Simulation summary

## orthorhombic SnRb2As2 [Ibam, #72], start: r²SCAN
G0W0@r²SCAN results
lowest direct r2SCAN+G0W0 bandgap: 2.20 eV
smallest vertical gap minus band gap by single-shot GW on r2SCAN orbitals: 0.26 eV

## tetragonal Pd2La2O5 [P4_2/m, #84]
G0W0@r²SCAN results
lowest direct r2SCAN+G0W0 bandgap: 2.77 eV
smallest vertical gap minus band gap by single-shot GW on r2SCAN orbitals: 0.10 eV

## SrMg2N2 [P-3m1], start: r²SCAN
G0W0@r²SCAN results
lowest direct r2SCAN+G0W0 bandgap: 3.36 eV
smallest vertical gap minus band gap by single-shot GW on r2SCAN orbitals: 0.00 eV

## La2Si3O9 [P63/m], start: r²SCAN
G0W0@r²SCAN results
lowest direct r2SCAN+G0W0 bandgap: 8.02 eV
smallest vertical gap minus band gap by single-shot GW on r2SCAN orbitals: 0.24 eV

## monoclinic Al2Ge2O7 [C2/c, #15], start: r²SCAN
G0W0@r²SCAN results
lowest direct r2SCAN+G0W0 bandgap: 7.01 eV
smallest vertical gap minus band gap by single-shot GW on r2SCAN orbitals: 0.00 eV

## monoclinic Ca3Si2P4 [P2_1/c, #14], start: r²SCAN
G0W0@r²SCAN results
lowest direct r2SCAN+G0W0 bandgap: 1.89 eV
smallest vertical gap minus band gap by single-shot GW on r2SCAN orbitals: 0.02 eV

## ZnBe3Te4 [P-43m], start: r²SCAN
G0W0@r²SCAN results
lowest direct r2SCAN+G0W0 bandgap: 3.14 eV
smallest vertical gap minus band gap by single-shot GW on r2SCAN orbitals: 0.00 eV

## SrCaSn [Pnma], start: r²SCAN
G0W0@r²SCAN results
lowest direct r2SCAN+G0W0 bandgap: 0.84 eV
smallest vertical gap minus band gap by single-shot GW on r2SCAN orbitals: 0.00 eV

## rock salt BaSe, start: r²SCAN
G0W0@r²SCAN results
lowest direct r2SCAN+G0W0 bandgap: 3.80 eV
smallest vertical gap minus band gap by single-shot GW on r2SCAN orbitals: 0.22 eV
experimental value: smallest direct gap 3.66 eV (NaCl type, single crystal, 2 K, direct gap at X point)

## cubic ordered CdTe0.75Se0.25 [P-43m, #215], start: r²SCAN
G0W0@r²SCAN results
lowest direct r2SCAN+G0W0 bandgap: 1.62 eV
smallest vertical gap minus band gap by single-shot GW on r2SCAN orbitals: 0.00 eV

## monoclinic Ti3Pb2O8 [C2/m, #12], start: r²SCAN
G0W0@r²SCAN results
lowest direct r2SCAN+G0W0 bandgap: 3.38 eV
smallest vertical gap minus band gap by single-shot GW on r2SCAN orbitals: 0.18 eV

## mullite-type Al4Bi2O9, start: r²SCAN
G0W0@r²SCAN results
lowest direct r2SCAN+G0W0 bandgap: 4.87 eV
smallest vertical gap minus band gap by single-shot GW on r2SCAN orbitals: 0.00 eV